Calculated properties

r²SCAN+rVV10 predicts that the AgCuLi<sub>4</sub>Sb<sub>2</sub> (100) surface (P2/m, no. 10) has a surface energy σ of 0.5 J/m2.

DFT-r2SCAN predicts that the AuBa (111) surface (Cmcm, no. 63) has a surface energy σ of 0.5 J/m2.

DFT-r2SCAN predicts that the Cr<sub>9</sub>C<sub>7</sub>N<sub>2</sub> (60-61) surface (P-6m2, no. 187) (no spin) has a surface energy σ of 3.5 J/m2.

DFT-r2SCAN predicts that the (110) surface of ErTaRu2 (Fm-3m) has a surface energy σ of 2.1 J/m2.